Calculated properties

| Formula | Symmetry | Case | measured | Functional | Result |
|---|---|---|---|---|---|
| PdNiGeSi(010) surface | P2$_{1}$/m | slab thickness = 5.2 Å | - | GGA-PBEsol | average nearest-neighbor distance 2.303 Å; geometric slab thickness excluding atomic radii 3.385 Å; shortest nearest-neighbor distance 2.227 Å |
| Si$_{3}$H | P-3m1 | atomically thin sheet, 1-layer slab | - | GLLB-SC | electron effective mass m* 0.22 m₀ |
| Ag | Fm-3m | (111) surface, 4.8 Å film | bulk Ag (Fm-3m): band gap 0 eV (a metal, no gap) | r2SCAN+rVV10 | calculated band gap E$_{g}$ 0.0 eV |
| ordered Sn$_{0.5}$Ge$_{0.5}$Se | P2$_{1}$/m | atomically thin sheet, thickness of 2 layers | - | HSE06@PBE | calculated minimum direct band gap 1.514 eV |